1. a free-standing (010) film of 6 cation layers cut from monoclinic (P21/c) HfO2, with 2 × (O added as a peroxide) on each face per 26 Å² cell: HSE06 on r²SCAN+rVV10 geometries (remark: not checked against measurements; the k-mesh can miss a band edge) EA (bulk band edge, mean of both faces) 3.29 eV
2. gas-phase dissociative electron attachment e⁻ + BH2(NMe2) → BH(NMe2) + H⁻: CCSD(T)//ωB97X-D3(BJ) (remark: not checked against measurements) thermodynamic threshold energy at 0 K 3.81 eV
3. alpha-Si3N4 (space group P31c), titanium at an interstitial site: DFT (r2SCAN) (remark: the spin is unsure; a lower state may be missing) number of unpaired electrons (q = +3) 1, number of unpaired electrons (q = +2) 2, number of unpaired electrons (q = +1) 3, number of unpaired electrons (q = 0) 0.0, number of unpaired electrons (q = -2) 0.0, number of unpaired electrons (q = -3) 1
4. bare Ru(0001), surface Ru atom (bonded to H and 9 Ru; level with the adsorbate-free surface's top heavy atom; one of 6 alike) beside the adsorbed product of the step H2 → H* + H* (H2 dissociates at a bond to H), coverage 0.99 per nm²: r²SCAN on r²SCAN+rVV10 geometries (remark: the product may have lower forms) ground-state partial charge on Ru from Bader analysis 0.02 e, Bader charge of Ru with the core hole (hole charge included) -0.26 e
5. amorphous SiO2 with 4.1 Si-CH3 per nm², etch step (*O)3Si(CH3) + HF(g) → (*O)3SiF + CH4(g) (HF replacing CH3), starting geometry around one Si atom: Si-O bonds of 1.62, 1.64 and 1.67 Å, Si-C bond of 1.85 Å, in a cell of 1.45 nm²: rev-vdW-DF2//r²SCAN+rVV10 (remark: not checked against measurements; may include the release of crowding strain; one patch of a glass that a learned potential made; one site of one small amorphous model) energy of reaction between the separated reactants and the separated products -1.58 eV, reaction energy before product desorption, relative to the separated reactants -1.78 eV, energy change on desorption of the gaseous product 0.20 eV
6. H-passivated Si(001)-(2×1) with +3.0% biaxial in-plane strain, reaction SiH4(g) + H* → SiH3* + H2(g) (exchange with a surface group; the molecule's Si atom gives one of its own H atoms to the leaving group, and takes the surface's) at a surface Si atom, 2.51 nm² surface cell: ωB97M-V//r²SCAN+rVV10 (remark: not checked against measurements) Ea from the adsorbed state 2.46 eV, relative energy of the transition state (zero = separated reactants) 2.17 eV, ΔE‡_rev (adsorbed products) 2.28 eV, overall kinetic barrier for reaction and desorption (largest cumulative climb between any state and a later one) 2.46 eV
7. the reaction Ni(CH2CHCH2)(Cp)* → Ni(cyclo[CCHCHCHCH])(CH2CHCH2)* + H* on Al/Ni-terminated NiAl(110) precovered with 12.8 Al per nm², 0.94 nm² cell: harmonic transition-state theory on rev-vdW-DF2 (remark: this method missed its lab check on clean surfaces' barriers; the surface itself rearranges; an adsorbed state may be short-lived) log10 of the site-normalized backward rate constant in s⁻¹ at unit coverages, 300 °C -6.7
8. native oxide of Co metal (wurtzite CoO(0001) model, 5.7 bridging OH groups per nm²), reaction O-H* + Ru(tmm)(CO)3 → O-Ru(CO)3(tmm·H)* (Ru(tmm)(CO)3 = tricarbonyl(trimethylenemethane)ruthenium) at a full inhibitor layer of acetylacetone (enol) (bound by Hacac + OH* → C5H7O2* + H2O; 2.8 per nm²), 1.40 nm² supercell: HSE06-D3(BJ)//r²SCAN+rVV10 (remark: not checked against measurements; from a constrained structure, not a true saddle; other bonds change too) ΔETS (vs. separated reactants) 1.98 eV, activation barrier relative to the adsorbed state 2.51 eV, TS energy on the inhibited surface relative to that on the uninhibited surface, each at its best site 1.61 eV
9. amorphous In-Ga-Zn-O (In:Ga:Zn = 3:1:2), O atom (bonded to 2 In and 2 Zn; 3.02 Å from the defect) at an O vacancy holding one H (charge +1; as H on metal; the missing O was bonded to 3 In and 1 Zn; nearest metals Zn at 1.7 Å, In at 2.2 Å, In at 2.5 Å, In at 2.6 Å and In at 3.4 Å): DFT (r2SCAN) (remark: not checked against measurements; a learned potential made the glass; includes a lasting rearrangement of the glass; without the cell's charged background, about 0.2 eV higher per unit of positive charge; with the core hole its sign may differ) O 1s XPS binding energy shift (initial-state approximation) referenced to the mean of all O sites in the defect-free film 0.26 eV, ΔEB(O 1s, initial state) with respect to the same site in the defect-free cell 0.16 eV
10. amorphous InGaZnO4 generated with a cooling rate of 270 K/ps, O atom (bonded to 1 In and 2 Ga; 3.02 Å from the defect) at interstitial H (charge -1; as H on metal; nearest metals Zn at 1.7 Å, In at 1.9 Å, Ga at 2.9 Å, In at 3.1 Å and Ga at 3.5 Å): DFT (r2SCAN) (remark: not checked against measurements; a learned potential made the glass; usually not the lowest form at this charge; includes a lasting rearrangement of the glass; without the cell's charged background, about 0.2 eV higher per unit of positive charge; with the core hole its sign may differ) O 1s XPS binding energy shift (initial-state approximation) referenced to the mean of all O sites in the defect-free film 0.43 eV, ΔEB(O 1s, initial state) with respect to the same site in the defect-free cell -0.28 eV
11. isolated Ir adatom at a close-packed step edge of W(110): r²SCAN+rVV10 (remark: the slab's magnetism may be an artefact) d(W)_min at the bottom of the step 2.44 Å, Bader net atomic charge at the bottom of the step -1.00 e, absolute Hirshfeld spin magnetic moment at the base of the step 0.01 μ_B
12. one CH4 molecule on free-standing graphene with a six-atom hole (one ring) whose 6 rim atoms are replaced by O: HSE06-D3(BJ) on r²SCAN+rVV10 geometries (remark: r2SCAN+rVV10 missed its lab check on the few such cases measured) energy of the physisorbed state relative to the separated adsorbate and surface -0.144 eV
13. Ti/C co-substituted wurtzite Al0.67Sc0.33N (4.17% of cation sites Ti, 4.17% of anion sites C), σ = 0, Al30Sc16Ti2C2N46 SQS (one configuration), homogeneous P reversal, wurtzite → h-BN-like → inverted wurtzite: r²SCAN+rVV10 (remark: this method missed its lab check; real films switch at far lower fields) intrinsic coercive field for forward switching, from the steepest slope of the energy path 11.4 MV/cm, theoretical intrinsic coercivity from the steepest slope of the polarization-reversal path, backward 10.0 MV/cm
14. the reaction Ti(CH3CH(CH3)O)4* → Ti(CH3CH(CH3)O)3* + CH3CH(CH3)O* on Al-terminated γ-TiAl(110): optB88-vdW//rev-vdW-DF2 (remark: this method puts whole depositions too far uphill) ΔE_rxn (species adsorbed separately) 0.29 eV
15. the reaction CH2CN* → CHCN* + H* on Ni(111): harmonic transition-state theory on rev-vdW-DF2 (remark: this method missed its lab check on barriers) log10 of the forward rate constant in s⁻¹ at 200 °C 4.7, log10 of the forward rate constant in s⁻¹ at 300 °C 6.1, log10 of the forward rate constant in s⁻¹ at 400 °C 7.1, log10 of the site-normalized backward rate constant in s⁻¹ at unit coverages, 300 °C 6.6
16. gaseous PH2Me, name: methylphosphine: ωB97M-V//ωB97X-D3(BJ) (remark: not checked against measurements) IP_ad 8.95 eV
17. Nb5P3 (space group Pnma): RPBE//rev-vdW-DF2 (remark: not checked against measurements) harmonic Gibbs free energy of formation at 200 °C from solid Nb and black phosphorus -0.868 eV per atom, harmonic Gibbs free energy of formation at 300 °C from solid Nb and black phosphorus -0.861 eV per atom, harmonic Gibbs free energy of formation at 400 °C from solid Nb and black phosphorus -0.855 eV per atom
18. reaction H2* + F* → HF* + H* on Ir(111) precovered with 7.8 F per nm², surface cell area 1.03 nm²: r²SCAN+rVV10//rev-vdW-DF2 (remark: the same calculation in rev-vdW-DF2 missed its lab check on clean surfaces' barriers; an adsorbed state may be short-lived) Ea relative to separately adsorbed reactants 0.16 eV
19. gas-phase reaction Sn(OEt)4 → Sn(OEt)3 + OEt: PBE0-D3(BJ) (remark: not checked against measurements) bond-breaking enthalpy at 298 K 290.6 kJ mol⁻¹, ΔS of reaction at T = 298 K and p = 1 bar 218 J/(mol K)
20. amorphous In-Ga-Zn oxide (In:Ga:Zn = 2:1:2), O atom (bonded to 1 In, 2 Ga and 1 Zn; 3.40 Å from the defect) at an O vacancy holding one H (charge +1; as H on metal; the missing O was bonded to 2 In, 1 Ga and 1 Zn; nearest metals Zn at 1.9 Å, In at 2.2 Å, Ga at 2.4 Å, In at 2.6 Å and Zn at 3.1 Å): DFT (r2SCAN) (remark: not checked against measurements; a learned potential made the glass; without the cell's charged background, about 0.2 eV higher per unit of positive charge; with the core hole its sign may differ) O 1s XPS binding energy shift (initial-state approximation) referenced to the mean of all O sites in the defect-free film 0.17 eV, ΔEB(O 1s, initial state) with respect to the same site in the defect-free cell -0.02 eV
21. CuAl2 (space group I4/mcm), fluorine at an interstitial site: DFT (PBEsol) (remark: not checked against measurements) formation energy above that of the most favorable F site, at the Cu-rich extreme where the formation energy of a native defect falls to zero 0.00 eV, formation energy above that of the most favorable F site, at the Al-rich extreme where the formation energy of a native defect falls to zero 0.00 eV, formation energy relative to the most stable F site, at the midpoint of the chemical potential range 0.00 eV
22. non-crystalline Al2O3 on top of a single MoS2 monolayer, O atom (bonded to 4 Al at 1.83 to 2.14 Å; 4.3 Å into the amorphous Al2O3 from the interface) in a stack: r²SCAN ΔSCF on HSE06+D3(BJ) geometries (remark: atoms' shifts narrowly missed their lab check; one small model of the interface) O 1s core-level shift with respect to the mean binding energy in the a-Al2O3 interior 0.06 eV
23. wurtzite ZnO(0001) capacitor with short-circuited Ir(111) electrodes, 8 cation monolayers numbered in the direction of the polarization, single-domain state, abrupt contacts to face-centred cubic Ir strained onto the film: r²SCAN+rVV10 (remark: not checked against measurements) plane-resolved DOS at E = EF in cation plane no. 1 0.054 per eV per cation, plane-resolved DOS at E = EF in cation plane no. 2 0.0047 per eV per cation, plane-resolved DOS at E = EF in cation plane no. 3 0.0014 per eV per cation, plane-resolved DOS at E = EF in cation plane no. 4 0.00049 per eV per cation, plane-resolved DOS at E = EF in cation plane no. 5 0.00032 per eV per cation, plane-resolved DOS at E = EF in cation plane no. 6 0.0016 per eV per cation
24. amorphous In-Ga-Zn oxide (In:Ga:Zn = 4:2:3), O atom (bonded to 1 Ga and 2 Zn at 1.83 to 2.04 Å), defect-free, quenched sample 5: DFT (r2SCAN) (remark: such values missed their lab check; a learned potential made the glass) C_Q(¹⁷O) -4.31 MHz, η (EFG) 0.84